Calculated properties

The (001) surface of Ni2Si (Pnma) (outer planes as cut: Ni/Ni/Si/Ni at depths of 0.0/0.9/1.2/1.9 Å, axes: 5.0 × 3.7 × 7.0 Å) was studied in RPBE//rev-vdW-DF2 (remark: not checked against measurements), where its E_vac − E_F equals 4.17 eV. Experiment gives Ni2Si (Pnma) a work function of 4.94 eV.
Within r2SCAN+rVV10, Mo(110) with one in four surface atoms substituted by Co (remark: the added element's arrangement is assumed) is found to have an E_vac − E_F of 4.56 eV.